DFT results

a shorted capacitor of wurtzite Al0.86B0.14N (0001) between Nb-ended NbN(111) electrodes, 8 cation planes thick, ordered alloy with zigzag chains of the rarer cation, rock-salt NbN strained to fit the film, single domain, planes counted from the interface that the polarization points away from / r2SCAN+rVV10 (remark: not checked against measurements; an electrode reconstructed; an interface reacted) / out-of-plane polar cation-anion offset in cation plane 1: 0.63 Å / out-of-plane polar cation-anion offset in cation plane 2: 0.56 Å / out-of-plane polar cation-anion offset in cation plane 3: 0.56 Å / out-of-plane polar cation-anion offset in cation plane 4: 0.56 Å / out-of-plane polar cation-anion offset in cation plane 5: 0.57 Å / out-of-plane polar cation-anion offset in cation plane 6: 0.57 Å
shorted capacitor of wurtzite Al0.67Sc0.33N (0001) on Pt(111) and under Ti(0001), 8 cation planes thick, ordered alloy with zigzag chains of the rarer cation, fcc Pt and hcp Ti strained to fit the film, single domain, polarized away from the top interface, planes counted from the interface that the polarization points away from / r2SCAN+rVV10 (remark: not checked against measurements; an electrode reconstructed; an interface reacted) / out-of-plane polar cation-anion offset in cation plane 1: 2.45 Å / out-of-plane polar cation-anion offset in cation plane 2: 0.53 Å / out-of-plane polar cation-anion offset in cation plane 3: 0.55 Å / out-of-plane polar cation-anion offset in cation plane 4: 0.54 Å / out-of-plane polar cation-anion offset in cation plane 5: 0.54 Å / out-of-plane polar cation-anion offset in cation plane 6: 0.54 Å
a shorted capacitor of polar (Pca21) HfO2 (001) between Ti-ended TiN(111) electrodes, 8 cation planes thick, rock-salt TiN strained to fit the film, abrupt single-domain model, polarization counted from cubic fluorite, with 1 O added for each outermost cation at its top interface, polarized away from the top interface, planes counted from the interface that the polarization points away from / r2SCAN+rVV10 (remark: not checked against measurements) / out-of-plane polar cation-anion offset in cation plane 1: 0.30 Å / out-of-plane polar cation-anion offset in cation plane 2: 0.26 Å / out-of-plane polar cation-anion offset in cation plane 3: 0.27 Å / out-of-plane polar cation-anion offset in cation plane 4: 0.28 Å / out-of-plane polar cation-anion offset in cation plane 5: 0.28 Å / out-of-plane polar cation-anion offset in cation plane 6: 0.28 Å
short-circuited Ir(001)/PbZr0.5Ti0.5O3(001)/Ir(001) capacitor with a tetragonal P4mm film, 17 cation planes thick, ending in (Zr,Ti)O2, ordered alloy, fcc Ir strained to fit the film, abrupt single-domain model, planes counted from the interface that the polarization points away from / r2SCAN+rVV10 (remark: not checked against measurements) / out-of-plane polar cation-anion offset in cation plane 1: 0.25 Å / out-of-plane polar cation-anion offset in cation plane 2: 0.40 Å / out-of-plane polar cation-anion offset in cation plane 3: 0.31 Å / out-of-plane polar cation-anion offset in cation plane 4: 0.42 Å / out-of-plane polar cation-anion offset in cation plane 5: 0.32 Å / out-of-plane polar cation-anion offset in cation plane 6: 0.42 Å
TiN/Al0.67Sc0.33N/TiN stack in short circuit ((0001)-oriented wurtzite film, Ti-terminated (111) electrodes), 8 cation planes thick, ordered alloy with zigzag chains of the rarer cation, rock-salt TiN strained to fit the film, abrupt single-domain model, polarized from bottom to top, with one N vacancy in the layer of cation plane 5 from the bottom, one per 55 Å², neutral cell, planes counted from the interface that the polarization points away from / r2SCAN+rVV10 (remark: not checked against measurements; the electrode is strained by up to 5.6%) / out-of-plane polar cation-anion offset in cation plane 1: 0.59 Å / out-of-plane polar cation-anion offset in cation plane 2: 0.47 Å / out-of-plane polar cation-anion offset in cation plane 3: 0.47 Å / out-of-plane polar cation-anion offset in cation plane 4: 0.48 Å / out-of-plane polar cation-anion offset in cation plane 5: 0.54 Å / out-of-plane polar cation-anion offset in cation plane 6: 0.58 Å
short-circuited Ru(0001)/HfO2(111)/Ru(0001) capacitor with a polar Pca2_1 film, 6 cation planes thick, hcp Ru strained to fit the film, abrupt single-domain model, polarization counted from cubic fluorite, with 1/2 O removed and 1/2 F added for each outermost cation at its top interface, polarized toward the top interface, planes counted from the interface that the polarization points away from / r2SCAN+rVV10 (remark: not checked against measurements) / out-of-plane polar cation-anion offset in cation plane 1: 0.15 Å / out-of-plane polar cation-anion offset in cation plane 2: 0.18 Å / out-of-plane polar cation-anion offset in cation plane 3: 0.17 Å / out-of-plane polar cation-anion offset in cation plane 4: 0.17 Å / out-of-plane polar cation-anion offset in cation plane 5: 0.17 Å
a shorted capacitor of wurtzite AlN (0001) between RhAl(110) electrodes, 8 cation planes thick, CsCl-type RhAl strained to fit the film, abrupt single-domain model, polarized from bottom to top, with one N moved from the film's outermost layer into the electrode at the bottom interface, one per 83 Å², neutral cell, planes counted from the interface that the polarization points away from / r2SCAN+rVV10 (remark: not checked against measurements; the electrode is strained by up to 6.4%; an electrode reconstructed) / out-of-plane polar cation-anion offset in cation plane 1: 0.54 Å / out-of-plane polar cation-anion offset in cation plane 2: 0.58 Å / out-of-plane polar cation-anion offset in cation plane 3: 0.59 Å / out-of-plane polar cation-anion offset in cation plane 4: 0.59 Å / out-of-plane polar cation-anion offset in cation plane 5: 0.59 Å / out-of-plane polar cation-anion offset in cation plane 6: 0.59 Å
tetragonal (P4mm) KNbO3(001) sandwiched between LaO-terminated LaNiO3(001) electrodes under short-circuit conditions, 17 cation planes thick, ending in NbO2, cubic perovskite LaNiO3 strained to fit the film, started as one domain, polarity named as it started, planes counted from the interface that the polarization points away from / r2SCAN+rVV10 (remark: not checked against measurements; the film split into two opposed domains, so its polarization and field are only means) / out-of-plane polar cation-anion offset in cation plane 1: 0.19 Å / out-of-plane polar cation-anion offset in cation plane 2: 0.10 Å / out-of-plane polar cation-anion offset in cation plane 3: 0.14 Å / out-of-plane polar cation-anion offset in cation plane 4: 0.08 Å / out-of-plane polar cation-anion offset in cation plane 5: 0.13 Å / out-of-plane polar cation-anion offset in cation plane 6: 0.07 Å